Simulation summary

compound  symmetry  method  remark  ω_max(Γ) [cm⁻¹]
La₂MgZnS₅  Cmc2₁  r²SCAN  without LO-TO splitting  346